Computed values

bare Cu(100), ordered monolayer of the phosphonic acid C2H7O3P (R-PO(OH)2 → RPO3H* + ½ H2, R = ethyl), 4.51 molecules per nm², 2 per cell / rev-vdW-DF2 (remark: this kind of calculation missed its lab check; such changes were mostly too negative) / work function change upon coating: -1.36 eV
bare Cu2O(111) surface, ordered monolayer of the amine C10H6F17N (R-NH2 → RNH2*, R = 1H,1H,2H,2H-perfluorodecyl), coverage 1.61 molecules nm⁻², 1 per surface cell / BEEF-vdW on rev-vdW-DF2 geometries (remark: this kind of calculation missed its lab check; such changes were mostly too negative; a non-stoichiometric surface may be more stable; includes a rearrangement of the surface; the reference surface relaxed to a lower form) / work function shift ΔΦ on coating (vacuum-level step, excluding band bending): -0.92 eV
Ru(0001) (clean surface), ordered monolayer of the alcohol C8H18O (R-OH → RO* + ½ H2, R = octyl), coverage 5.29 molecules nm⁻², 1 per surface cell / r2SCAN+rVV10 on rev-vdW-DF2 geometries (remark: this kind of calculation missed its lab check; such changes were mostly too negative) / work function change upon coating: -2.14 eV
Al2O3(0001) (α phase, clean surface), ordered monolayer of the alcohol C10H5F17O (R-OH → RO* + H*, R = 1H,1H,2H,2H-perfluorodecyl, H* on a surface anion), coverage 2.04 molecules nm⁻², 2 per surface cell / optB88-vdW on rev-vdW-DF2 geometries (remark: this kind of calculation missed its lab check; such changes were mostly too negative; a surface atom has sunk, which raises the work function, and another form may be as low) / work function shift ΔΦ on coating (vacuum-level step, excluding band bending): 0.21 eV
bare monoclinic HfO2(001), ordered monolayer of the alcohol C18H38O (R-OH → RO* + H*, R = octadecyl, H* on a surface anion), 2.53 molecules per nm², 2 per cell / optB88-vdW on rev-vdW-DF2 geometries (remark: this kind of calculation missed its lab check; such changes were mostly too negative) / work function shift ΔΦ on coating (vacuum-level step, excluding band bending): -1.14 eV
α-SiO2(0001) (quartz) bearing 9.7 geminal Si-OH groups per nm², ordered monolayer of the aminosilane C10H17NSi (O-H* + R-SiMe2(NMe2) → O-SiMe2R* + HNMe2, R = phenyl), coverage 1.95 molecules nm⁻², 2 per surface cell / r2SCAN+rVV10 on rev-vdW-DF2 geometries (remark: this kind of calculation missed its lab check; such changes were mostly too negative) / work function shift ΔΦ on coating (vacuum-level step, excluding band bending): -0.92 eV
bare wurtzite ZnO(10-10), ordered monolayer of the thiol C4H10S (R-SH → RS* + H*, R = butyl, H* on a surface anion), coverage 3.98 molecules nm⁻², 2 per surface cell / BEEF-vdW on rev-vdW-DF2 geometries (remark: this kind of calculation missed its lab check; such changes were mostly too negative) / work function shift ΔΦ on coating (vacuum-level step, excluding band bending): -0.57 eV
Mo(110) (clean surface), ordered monolayer of the phosphonic acid C10H6F17O3P (R-PO(OH)2 → RPO3H* + ½ H2, R = 1H,1H,2H,2H-perfluorodecyl), coverage 2.86 molecules nm⁻², 1 per surface cell / optB88-vdW on rev-vdW-DF2 geometries (remark: this kind of calculation missed its lab check; such changes were mostly too negative; noisy by about 0.05 eV) / work function change upon coating: -0.82 eV